According to DFT (r2SCAN), Pa2Mo2O11 [C2/m] has a magnetic moment of 0.00 μB/atom.
At the DFT (PBE) level, BaTa2O6 [P-62c] shows a D_calc of 6.75 g cm⁻³, a decomposition energy (negative if stable) of 165 meV atom⁻¹ and a crystal binding energy relative to isolated atoms of 6.95 eV atom⁻¹. As measured, BaTa2O6 (hexagonal, P6/mmm) has a density of 7.65 g/cm³ (experimental density).
According to hybrid DFT (HSE06), Cs2NaTaS4 [Fddd] has an atomic volume of 36.9 Å³ per atom.
At the hybrid DFT (HSE06) level, MgSb2O6 [P-31m] shows a magnetic moment of 0.00 μB/atom.
According to DFT (r2SCAN), MnNiGa [P-62m] has a magnetic moment of 1.32 μB/atom.
At the r²SCAN+U level, Cr2ClF5 [C2] shows an atomic volume of 13.4 Å³ per atom.
At the r²SCAN+rVV10 level, AlTeBr [P21/c] shows an atomic volume of 32.3 Å³ per atom.
According to an optimally tuned hybrid with spin-orbit coupling, BaBPO5 [P3121] has a computed band-gap energy of 9.43 eV.
At the DFT (r2SCAN) level, NaGaSn2 [C222_1] shows an atomic volume of 26.9 Å³ per atom.
According to DFT (r2SCAN), Pt6CuBe [Fm-3m] has an atomic volume of 14.2 Å³ per atom.
According to DFT (r2SCAN), γ-MgH2 [Pbcn] has a D_calc of 1.47 g cm⁻³, a decomposition energy (negative if stable) of -263 meV atom⁻¹ and a crystal binding energy relative to isolated atoms of 2.39 eV atom⁻¹. In experiments on MgH2 (P42/mnm), the density is 1.45 g/cm³ and the cohesive energy is 2.27 eV per atom.
At the r²SCAN+rVV10 level, Mg3Cl5F [P31m] shows a D_calc of 2.36 g cm⁻³, a decomposition energy (negative if stable) of 50 meV atom⁻¹ and a crystal binding energy relative to isolated atoms of 3.89 eV atom⁻¹.
According to DFT (PBE), LuGeSi [I41/amd] has a magnetic moment of 0.00 μB/atom.
At the DFT (r2SCAN) level, GdIrIn [P-62m] shows a maximum local moment m_max of 7.09 Bohr magnetons, a net magnetization of 0.00 T, an abs((N_↑ − N_↓)/(N_↑ + N_↓)) at E_F of 0.0 % and an energy advantage of parallel spin alignment over the best alternative arrangement of -4 meV per magnetic atom.
According to DFT (PBE), Ti6BiSb [P-4m2] has a K_0 of 112 GPa.
At the DFT (r2SCAN) level, CaZnSi [P6_3/mmc] shows a D_calc of 3.51 g cm⁻³, a crystal binding energy relative to isolated atoms of 3.27 eV atom⁻¹ and a DOS at the Fermi level of 0.14 per eV per atom.